{"formula": "surface reaction cyclo[CCHCHCHCH]* → CHCHCHCCH* on a RuAl(100) surface terminated by Al", "xc": "optB88-vdW//rev-vdW-DF2", "remark": "the same calculation in rev-vdW-DF2 missed its lab check", "barrier height from the adsorbed reactant to the transition state [eV]": 1.80}
{"formula": "reaction Mo(CH2CHCH2)Cp(CO)* → Mo(CH2CHCH2)(Cp)* + CO* on Mo(321)", "xc": "r²SCAN+rVV10//rev-vdW-DF2", "remark": "the same calculation in rev-vdW-DF2 missed its lab check; the barrier may be too low, as DFT didn't follow the whole path", "barrier height from the adsorbed reactant to the transition state [eV]": 0.86}
{"formula": "RhF* dissociation to Rh* and F* on Rh(111) at a preadsorbed N coverage of 6.0 nm⁻²", "case": "slab cell with a surface area of 1.01 nm²", "xc": "RPBE//rev-vdW-DF2", "remark": "the layer has a lower arrangement that the search missed", "barrier height from the adsorbed reactant to the transition state [eV]": 1.01, "transition-state energy relative to the separately adsorbed products [eV]": 0.44, "E_TS(covered) − E_TS(clean), both relative to the gas phase [eV]": 0.22}
{"formula": "reaction Ru(C6H6)(chd)* → Ru(C6H6)* + chd* on Ru(0001) precovered with 5.0 O per nm²", "case": "1.59 nm² cell, chd: 1,3-cyclohexadiene", "xc": "optB88-vdW//rev-vdW-DF2", "remark": "the same calculation in rev-vdW-DF2 missed its lab check on clean surfaces' barriers; the path may rise further; only an estimate, as no saddle converged", "barrier height from the adsorbed reactant to the transition state [eV]": 1.18}
{"formula": "the reaction CH* → C* + H* on Co(0001)", "xc": "RPBE//rev-vdW-DF2", "barrier height from the adsorbed reactant to the transition state [eV]": 1.20}
{"formula": "cleavage of nitrogen from surface-bound CH2N, with CH2 and N both staying adsorbed, on NbSi2(10-12) terminated by silicon", "xc": "optB88-vdW//rev-vdW-DF2", "remark": "the same calculation in rev-vdW-DF2 missed its lab check; the surface itself rearranges", "barrier height from the adsorbed reactant to the transition state [eV]": 0.89}
{"formula": "the reaction Ir(CH2CHCH2)(CH2CCH2)* → Ir(CH2CHCH2)* + CH2CCH2* on Ir(211)", "xc": "optB88-vdW//rev-vdW-DF2", "remark": "the same calculation in rev-vdW-DF2 missed its lab check", "barrier height from the adsorbed reactant to the transition state [eV]": 0.72}
{"formula": "elementary step cyclo[CH2CH2CH2CH2CH2CH2]* → cyclo[CH2CH2CH2CH2CH2CH]* + H* over Si-terminated MoSi2(112) (tetragonal phase)", "xc": "rev-vdW-DF2", "remark": "this method missed its lab check", "barrier height from the adsorbed reactant to the transition state [eV]": 1.35, "apparent activation energy relative to the gas-phase reactant [eV]": 0.89}
{"formula": "dissociation AlF* → Al* + F* on Al/Rh-terminated RhAl(110)", "xc": "rev-vdW-DF2", "remark": "this method missed its lab check", "barrier height from the adsorbed reactant to the transition state [eV]": 1.56, "apparent activation energy relative to the gas-phase reactant [eV]": -1.33}